{"formula": "zinc-blende GeSi", "sg": "F-43m", "case": "interstitial W", "xc": "HSE06", "remark": "this charge state isn't settled", "shortest W–Si bond length, q = +2 [Å]": 2.41}